| Compound | Symmetry | System | Functional | Average volume per atom [Å³/atom] |
|---|---|---|---|---|
| rhombohedral C4 Nb1 Ti7 | No. 160 | - | PET-MAD-S 1.6 (machine-learned potential) | 13.4 |
| monoclinic Bi2 Ni3 Sn2 | No. 12 | ε_biax = -2% in the (010) plane | DFT (PBEsol) | 18.5 |
| LuLiH2F2 | R3m | at 8 GPa | CHGNet 0.3.0 (machine-learned potential) | 10.3 |
| SiGe | P3m1 | - | DFT (PBEsol) | 21.2 |